Simulation summary

a collision-limit estimate on r2SCAN-D4//PBE0-D3(BJ) predicts that the gas-phase reaction WF5I → WF5 + I (remark: not checked against measurements) has a log10 of the upper limit to the high-pressure-limit rate constant (s⁻¹) at 200 °C of -4.9, a log10 of the upper limit to the high-pressure-limit rate constant (s⁻¹) at 300 °C of -1.0 and a log10 of the upper limit to the high-pressure-limit rate constant (s⁻¹) at 400 °C of 1.7. B3LYP-D4/C-PCM with no outer waters predicts that [Ta(H2NSO3)(OH)4(H2O)] in water (distorted octahedral, singlet, ligand bound by 1 sulfuryl O; ligand, in any protonation state: sulfamate) has an O–H distance for the bond involving the most positive hydrogen atom of 0.972 Å, a zero-point energy (ZPE) of 307.4 kJ mol⁻¹ and a number of atoms coordinated to Ta of 6. HSE06 on r2SCAN geometries predicts that an O atom (bonded to 2 Ga and 1 Zn; 2.68 Å from the defect) at interstitial H (charge -1; as H on metal; nearest metals Zn at 1.6 Å, Zn at 1.7 Å, Zn at 2.4 Å, Zn at 2.8 Å and Ga at 3.5 Å) in amorphous Ga-Zn oxide (Ga:Zn = 2:1) (remark: such values missed their lab check; a learned potential made the glass; usually not the lowest form at this charge; includes a lasting rearrangement of the glass) has a ¹⁷O quadrupole coupling C_Q (eQV_zz/h) of 4.29 MHz. r2SCAN on r2SCAN+rVV10 geometries predicts that a surface O atom (bonded to 3 Hf, and to Si of the adsorbate; 1.3 Å below the adsorbate-free surface's top heavy atom) beside the adsorbed product of the step O-H* + Si(nPr)(OMe)3 → O-Si(nPr)(OMe)2* + MeOH on surface-hydroxylated m-HfO2(-111) (2.3 OH_t and 2.3 OH_br per nm²) (surface coverage 0.76 nm⁻²) (remark: the product may have lower forms) has a ground-state partial charge on O from Bader analysis of -1.44 e and a final-state Bader charge of O, including the core-hole charge of -0.87 e.